DFT results

## Ga₂O₆ScY (space group P2₁/c, No. 14), under biaxial strain of -3% in the (001) plane
PBEsol results
average electron effective mass: 0.40 m_0

## AgBMgO₃ (space group P6₃/mmc, No. 194)
PBEsol results
εs: 10

## LaBiFe2O6 (space group P4/mmm)
PBEsol results
calculated density: 8.364 g/cm^3
⟨dNN⟩: 2.059 angstrom
a: 3.807 angstrom
cell length c: 7.611 angstrom
average of the 6 shortest interatomic distances from the La site: 2.688 angstrom

## CuGaSn (space group I4mm, No. 107)
PBEsol results
a: 3.047 angstrom
cell length c: 11.58 angstrom
calculated density: 7.783 g/cm^3
⟨dNN⟩: 2.696 angstrom

## ordered In₀.₅Ga₀.₅P₀.₅Sb₀.₅ (space group R3m, No. 160), under biaxial strain of -0.5% in the (0001) plane
PBEsol results
cell volume per atom: 27 A^3/atom

## HgSTe4 (space group Pmmn)
MACE-MPA-0 (machine-learned potential) results
softest optical mode frequency at q = 0 (negative if unstable): -31.26 cm-1

## HfSiO4 (space group C2), on the lattice of TiSiO4
PBE+U results
remark: doubtful
hole effective mass mh* harmonically averaged over directions: 2.622 m_0

## BaZn (space group Pm-3m)
revPBE results
density of states N(E) averaged over approximately EF ± 0.2 eV: 0.782 states/eV per atom
mean Fermi velocity ⟨vF⟩: 5.890 10⁵ m/s

## AuBiSe₂ (space group P3m1, No. 156)
PBE+D3 results
density of states N(E) averaged over approximately EF ± 0.2 eV: 0.252 states/eV per atom
mean Fermi velocity ⟨vF⟩: 4.095 10⁵ m/s

## CaCdPb (space group P-62m, No. 189), +1% uniaxial strain parallel to [1-100]
MACE-MPA-0 (machine-learned potential) results
cell volume per atom: 28 A^3/atom

## nickel(IV) oxide (space group Fd-3m, No. 227), under biaxial strain of -2% in the (001) plane
MACE-MPA-0 (machine-learned potential) results
E_strained − E_unstrained: 5.544 meV atom⁻¹
average of the two in-plane principal stresses (tension taken as positive): -4.083 GPa

## GeSb₂Se₂Te₂, freestanding sheet, in-plane strain: +0.75%, biaxial
RPBE results
average electron effective mass: 0.13 m_0

## FeRhGe (space group P-62m), +6.75% shear strain between [11-20] and [1-100]
BLYP results
net magnetic moment μ: 0.9 μB/atom

## Cd5MgS5Se (space group P31m)
rSCAN results
average electron effective mass: 0.17 m_0

## lead(II) zirconate (space group Pm-3m, No. 221), pressure: 5 GPa
SevenNet-l3i5 (machine-learned potential) results
GH: 77.96 GPa
aggregate Young's modulus Y (VRH): 203.5 GPa
C11: 330.4 GPa
C12: 96.08 GPa
C44: 59.03 GPa
Poisson's ratio (Voigt–Reuss–Hill average): 0.305
experiment: PbZrO3 (cubic perovskite, Pm-3m) at ambient pressure: C11 = 212.3 GPa (single crystal, paraelectric phase, about 151 K above the antiferroelectric transition, Brillouin light scattering), C44 = 71.3 GPa (single crystal, paraelectric phase, about 151 K above the antiferroelectric transition, Brillouin light scattering)

## ReB2-type ruthenium diboride (space group P6₃/mmc, No. 194)
revPBE results
density of states N(E) averaged over approximately EF ± 0.2 eV: 0.337 states/eV per atom